## α-cristobalite SiO2(101) with 4.9 single silanols per nm², reaction O-Co(C5H5)* + H2S → O-Co(SH)* + CpH (co-reactant's ligand exchange; following O-H* + CoCp2 → O-Co(C5H5)* + CpH; the grafted Co is bonded to one O and one OH of the surface), 1.63 nm² cell
rev-vdW-DF2//r2SCAN+rVV10 results
remark: not checked against measurements; the reference surface isn't in its lowest form
desorption energy of the gaseous product: 1.51 eV

## H-Si(110) surface with each top Si atom singly terminated, etch step (*Si)(*SiH)2Si• + Br2(g) → (*Si)(*SiH)2SiBr + Br(g) (the dangling bond taking Br from Br2), 1.25 nm² cell
r2SCAN+rVV10 results
remark: not checked against measurements
desorption energy of the gas-phase product: 0.50 eV

## (2×1) Ge(100) with one hydrogen atom chemisorbed on each atom of the surface dimers, etch step (*Ge)2(*GeH)GeH + Br(g) → (*Ge)2(*GeH)Ge• + HBr(g) (Br• taking H), 1.28 nm² cell
HSE06-D3(BJ)//r2SCAN+rVV10 with a CCSD(T) cluster correction results
remark: not checked against measurements; the path is probably at a poor site
desorption energy of the gas-phase product: 0.22 eV